* MnAs [P63/mmc, No. 194], input structure: wurtzite (B4): MACE-MPA-0 (machine-learned potential) (remark: not the ground state) enthalpy of formation -0.04 eV atom⁻¹; vs expt.: formation enthalpy -14 kcal/mol (298 K)
* LaZnSbO [P4/nmm, No. 129]: SevenNet-l3i5 (machine-learned potential) enthalpy of formation -1.77 eV atom⁻¹
* ordered MgS0.8Te0.2 [R3m, No. 160]: PBEsol enthalpy of formation -1.26 eV atom⁻¹
* CrMnSe2 [P4/mmm]: SevenNet-l3i5 (machine-learned potential) enthalpy of formation -0.31 eV atom⁻¹
* MoNbS2Se2 [P-6m2, No. 187]: PBE+D3(BJ) enthalpy of formation -0.93 eV atom⁻¹
* AgNa7O4 [R-3m, No. 166]: MACE-MPA-0 (machine-learned potential) enthalpy of formation -0.99 eV atom⁻¹
* ordered Ta0.5Nb0.5O2 [Pmmm, No. 47]: r²SCAN enthalpy of formation -2.82 eV atom⁻¹
* Sr2SnTiO6 [I4/m]: PBEsol enthalpy of formation -2.81 eV atom⁻¹
* Al8Te4Se3S [P3m1, No. 156]: r²SCAN+D3(BJ) enthalpy of formation -0.60 eV atom⁻¹
* ordered WS1.25Se0.75 [Cm, No. 8], Cm ordering, 25% unlike pairs: LDA (remark: doubtful: it includes the strain energy of another functional's geometry) enthalpy of formation -0.86 eV atom⁻¹
* BiVSe4 [P-6m2, No. 187]: r²SCAN+rVV10 enthalpy of formation -0.32 eV atom⁻¹
* MoWSSe3 [P3m1, No. 156]: PBE+D3(BJ) enthalpy of formation -0.71 eV atom⁻¹
* HfSn [Pm-3m, No. 221]: WC (remark: doubtful: it includes the strain energy of another functional's geometry) enthalpy of formation -0.15 eV atom⁻¹
* double perovskite BaYMn2O6 [C2/m, No. 12]: PBE+U enthalpy of formation -2.72 eV atom⁻¹
* ordered Sn0.25Ge0.75S [Pm, No. 6]: PBEsol enthalpy of formation -0.31 eV atom⁻¹
* AlBN2 [R3m]: r²SCAN+SOC enthalpy of formation -1.08 eV atom⁻¹
* In3NPAs [P3m1, No. 156]: PBEsol (remark: doubtful: it includes the strain energy of another functional's geometry) enthalpy of formation 0.03 eV atom⁻¹
* YRu3Si2 [P6/mmm, No. 191]: MACE-MPA-0 (machine-learned potential) enthalpy of formation -0.67 eV atom⁻¹
* Ni5Cu3Sn4 [P3m1]: PBEsol enthalpy of formation -0.10 eV atom⁻¹
* Zn2SSe [P-4m2]: PBE (remark: doubtful: it includes the strain energy of another functional's geometry) enthalpy of formation -0.74 eV atom⁻¹
* CsRbAgInF6 [F-43m]: PBEsol enthalpy of formation -2.38 eV atom⁻¹
* ordered Ge0.25Sn0.75O, 2D form: PBE (remark: doubtful: it includes the strain energy of another functional's geometry) enthalpy of formation -1.17 eV atom⁻¹
* Nb5TiN6 [P-3m1, No. 164]: LDA (remark: doubtful: it includes the strain energy of another functional's geometry) enthalpy of formation -1.49 eV atom⁻¹
* ordered Ga0.5Al0.5P [Cm, No. 8], Cm ordering, 50% unlike pairs: LAK (remark: doubtful: it includes the strain energy of another functional's geometry) enthalpy of formation -0.66 eV atom⁻¹
* La3Si2N3O4 [I-4m2, No. 119]: r²SCAN enthalpy of formation -2.42 eV atom⁻¹
* HfZrTiSe6 [P3m1]: r²SCAN (remark: doubtful: it includes the strain energy of another functional's geometry) enthalpy of formation -1.44 eV atom⁻¹
* β-LiAl: RPBE enthalpy of formation -0.18 eV atom⁻¹; vs expt.: formation enthalpy -13 kcal/mol (298 K)
* Pb6S3SeTe2 [C2/m]: PET-OMAD-S (machine-learned potential) enthalpy of formation -0.47 eV atom⁻¹
* AlBNSb [P-6m2, No. 187]: LDA enthalpy of formation 0.22 eV atom⁻¹
* Lu3CuS3Te2 [P-62m, No. 189]: PET-OMAD-S (machine-learned potential) enthalpy of formation -0.94 eV atom⁻¹
* Sn2GeSiO8 [C2/m, No. 12]: PBE enthalpy of formation -1.79 eV atom⁻¹
* CdGaS2Cl [P2/m, No. 10]: LDA enthalpy of formation -0.63 eV atom⁻¹